{"formula": "gaseous RhOF", "case": "name: fluorooxorhodium", "xc": "ωB97X-D3(BJ)", "distance between the rhodium and oxygen atoms [Å]": 1.680, "distance between the rhodium and fluorine atoms [Å]": 1.913, "F–Rh–O angle [degrees]": 180}
{"formula": "gas-phase protolysis Rh(acac)(cod) + CH3OH → Rh(CH3O)(cod) + Hacac", "case": "Hacac: acetylacetone (enol), acac: acetylacetonate, cod: 1,5-cyclooctadiene", "xc": "ωB97X-D3(BJ)", "reacting Rh-O bond length in reactant 1 [Å]": 2.05, "first-reactant Mayer bond order for the Rh–O bond that undergoes reaction": 0.70, "Hirshfeld charge of Rh in the first reactant [e]": 0.34, "r(H-O) for the reacting bond of reactant 2 [Å]": 0.96, "second-reactant Mayer bond order for the H–O bond that undergoes reaction": 0.98}
{"formula": "gaseous RhOF2⁻", "case": "triplet, anion of: difluorooxorhodium", "xc": "ωB97X-D3(BJ)", "distance between the rhodium and oxygen atoms [Å]": 1.703, "shortest distance from the central rhodium atom to a ligand fluorine atom [Å]": 1.949, "maximum centre-to-ligand Rh–F distance [Å]": 1.974, "fluorine–rhodium–fluorine angle [degrees]": 97, "minimum bond angle θ(F–Rh–O) [degrees]": 109, "maximum F-Rh-O angle [degrees]": 154}
{"formula": "transition state of the gas-phase protolysis Rh(C2H4)2(acac) + HCOOH → Rh(C2H4)2(HCOO) + Hacac", "case": "singlet path; Hacac: acetylacetone (enol), acac: acetylacetonate", "xc": "ωB97X-D3(BJ)", "length of the breaking Rh–O bond [Å]": 2.10, "MBO of the breaking Rh–O bond": 0.32, "length of the breaking H–O bond [Å]": 1.20, "MBO of the breaking H–O bond": 0.54, "r(Rh–O) for the bond being formed [Å]": 2.11, "Mayer bond order of the forming Rh-O bond": 0.31}
{"formula": "gas-phase silylation Rh(C2H4)2(acac) + SiH4 → Rh(C2H4)2(SiH3) + Hacac", "case": "Hacac: acetylacetone (enol), acac: acetylacetonate", "xc": "ωB97X-D3(BJ)", "reacting Rh-O bond length in reactant 1 [Å]": 2.05, "first-reactant Mayer bond order for the Rh–O bond that undergoes reaction": 0.72, "Hirshfeld charge of Rh in the first reactant [e]": 0.36, "r(H-Si) for the reacting bond of reactant 2 [Å]": 1.48, "second-reactant Mayer bond order for the H–Si bond that undergoes reaction": 0.96}
{"formula": "the gas-phase protolysis Rh(acac)(cod) + HCOOH → Rh(HCOO)(cod) + Hacac", "case": "Hacac: acetylacetone (enol), acac: acetylacetonate, cod: 1,5-cyclooctadiene", "xc": "ωB97X-D3(BJ)", "Rh-O distance (new bond, first product) [Å]": 2.14, "Mayer bond order of the first product's new rhodium–oxygen bond": 0.78, "Hirshfeld atomic charge of rhodium in product 1 [e]": 0.37, "newly formed H–O bond distance in product 2 [Å]": 1.01, "MBO of the newly formed H–O bond in product 2": 0.86}
{"formula": "product complex of the gas-phase ligand exchange Rh(hfac)(CO)2 + Al(CH3)3 → Rh(CH3)(CO)2 + Al(hfac)(CH3)2", "case": "singlet; hfac: hexafluoroacetylacetonate", "xc": "ωB97X-D3(BJ)", "d(Rh–O) for the bond broken by the reaction [Å]": 3.24, "bond order (Mayer) of the Rh–O bond broken on going from reactants to products": 0.00, "d(Al–C) for the bond broken by the reaction [Å]": 2.40, "bond order (Mayer) of the Al–C bond broken on going from reactants to products": 0.33, "rhodium–carbon distance for the bond that the reaction forms [Å]": 2.12, "Mayer bond order of the Rh–C bond formed in the reaction": 0.73}